Within DFT (LDA), the neutral Ge self-interstitial in trigonal Ge3Si3N8 (P31c, No. 159) (28-atom cell) is found to have a computed widest gap near the Fermi level of 1.919 eV and a computed gap between filled and empty levels of 0.883 eV.
Within DFT-HSE06, Al incorporated on the Ga sublattice in rhombohedral indium gallium zinc oxide InGaZnO4 (R3m, No. 160) (1 in 4) is found to have a computed widest gap near the Fermi level of 2.938 eV and a computed gap between filled and empty levels of 2.938 eV. As measured, undoped InGaZnO4 (R-3m) has a band gap of 3.5 eV (single crystal).
monoclinic Sn2SSe3 (Pc, No. 7) was studied in DFT (LDA), where its computed widest gap near the Fermi level equals 0.579 eV and its computed gap between filled and empty levels equals 0.579 eV.
Within r2SCANh, a neutral vacancy on the O sublattice (next to 2 Ti) in monoclinic lead zirconium titanium oxide Pb2ZrTiO6 (Pm, No. 6) (30-atom cell) (remark: doubtful) is found to have a computed widest gap near the Fermi level of 1.661 eV.